Sc5Ge3 [P63/mcm] by rev-vdW-DF2 => lattice constant a 7.912 Å, lattice constant c 5.857 Å; vs lab value: a = 7.94, c = 5.88 Å (hexagonal)
orthorhombic BaHgS2 [Pmc21], after r2SCAN+rVV10 structural relaxation by GLLB-SC => calculated band gap 2.17 eV
CoP [Pnma] by PBE => spin moment of Co 0.00 μB
B1 silver fluoride by LDA => formation energy -0.93 eV per atom; vs lab value: formation enthalpy = -48.5 kcal/mol (NaCl type, 298 K)